First-principles data

We ran PET-OMAD-S (machine-learned potential) on HfNbCu2Si4 [P4mm] and found that its bulk modulus is 145 GPa.